Calculated properties

r2SCAN+U gives monoclinic TlUBr₅ (No. 15) a magnetic moment per atom of 0.00 μ_B/atom.
r2SCAN+rVV10 predicts that orthorhombic C₈H₇I₂NS₂ (No. 33) has a S 3p PDOS per atom integrated over occupied states of 3.9, an occupied S 3p band center relative to the valence band maximum of -3.64 eV, an I 5p PDOS per atom integrated over occupied states of 5.1 and an occupied I 5p band center relative to the valence band maximum of -1.77 eV.